formula & symmetry & theory & result \\
\hline
Chevrel phase YbMo₆Se₈ & - & r2SCAN meta-GGA & avg. Bader vol. (Yb) 17.1 Å^3; avg. Bader vol. (Mo) 14.2 Å^3; avg. Bader vol. (Se) 26.3 Å^3 \\
Y₄CO₂N & I4/mmm & r2SCAN meta-GGA & avg. Bader vol. (Y) 13.6 Å^3; avg. Bader vol. (C) 18.9 Å^3; avg. Bader vol. (O) 13.9 Å^3; avg. Bader vol. (N) 16.4 Å^3 \\
Cs₃ScPu₂Te₆ & C2/m & r²SCAN+rVV10 & avg. Bader vol. (Cs) 40.1 Å^3; avg. Bader vol. (Sc) 12.4 Å^3; avg. Bader vol. (Pu) 23.7 Å^3; avg. Bader vol. (Te) 48.1 Å^3 \\
Co₉Ge₄B₂ & I4̄2m & r2SCAN meta-GGA & avg. Bader vol. (Co) 10.4 Å^3; avg. Bader vol. (Ge) 13.2 Å^3; avg. Bader vol. (B) 7.0 Å^3 \\
MgMnF4 & Cmmm & r²SCAN+U & avg. Bader vol. (Mg) 4.6 Å^3; avg. Bader vol. (Mn) 9.8 Å^3; avg. Bader vol. (F) 14.4 Å^3 \\
C14H12Co3N2O12 & P-1 & r²SCAN+rVV10 & avg. Bader vol. (N) 13.1 Å^3; avg. Bader vol. (H) 4.0 Å^3; avg. Bader vol. (Co) 9.2 Å^3; avg. Bader vol. (C) 8.1 Å^3; avg. Bader vol. (O) 14.7 Å^3 \\
C₁₂H₁₂NaO₁₂Yb & C222₁ & r²SCAN+rVV10 & avg. Bader vol. (Na) 8.6 Å^3; avg. Bader vol. (Yb) 11.7 Å^3; avg. Bader vol. (H) 3.9 Å^3; avg. Bader vol. (C) 8.3 Å^3; avg. Bader vol. (O) 16.3 Å^3 \\
BaV₂TeO₈ & P2₁/c & r2SCAN meta-GGA & avg. Bader vol. (Ba) 25.4 Å^3; avg. Bader vol. (V) 7.3 Å^3; avg. Bader vol. (Te) 15.6 Å^3; avg. Bader vol. (O) 15.7 Å^3 \\
LiHCl₂ & Cm & r²SCAN+rVV10 & avg. Bader vol. (Li) 3.7 Å^3; avg. Bader vol. (H) 3.5 Å^3; avg. Bader vol. (Cl) 34.5 Å^3 \\
Gd₃SbO₃ & C2/m & r2SCAN meta-GGA & avg. Bader vol. (Gd) 16.5 Å^3; avg. Bader vol. (Sb) 40.2 Å^3; avg. Bader vol. (O) 15.2 Å^3 \\
Mg₂Cu₂Au₃ & Cmmm & r2SCAN meta-GGA & avg. Bader vol. (Mg) 5.8 Å^3; avg. Bader vol. (Cu) 12.1 Å^3; avg. Bader vol. (Au) 25.3 Å^3 \\
Nb5Pd4Si4 & I4/m & r2SCAN meta-GGA & avg. Bader vol. (Nb) 15.0 Å^3; avg. Bader vol. (Pd) 16.9 Å^3; avg. Bader vol. (Si) 14.5 Å^3 \\
TiCoCuSn & F4̄3m & r2SCAN meta-GGA & avg. Bader vol. (Ti) 10.3 Å^3; avg. Bader vol. (Co) 15.0 Å^3; avg. Bader vol. (Cu) 13.4 Å^3; avg. Bader vol. (Sn) 18.4 Å^3 \\
NbPdCu₄ & F4̄3m & r2SCAN meta-GGA & avg. Bader vol. (Nb) 14.0 Å^3; avg. Bader vol. (Pd) 17.1 Å^3; avg. Bader vol. (Cu) 11.6 Å^3 \\
BaPdSb & I41md & r²SCAN+rVV10 & avg. Bader vol. (Ba) 27.3 Å^3; avg. Bader vol. (Pd) 27.1 Å^3; avg. Bader vol. (Sb) 33.1 Å^3 \\
BaFeIrP2 & I-4m2 & r2SCAN meta-GGA & avg. Bader vol. (Ba) 25.7 Å^3; avg. Bader vol. (Fe) 11.6 Å^3; avg. Bader vol. (Ir) 20.1 Å^3; avg. Bader vol. (P) 20.4 Å^3 \\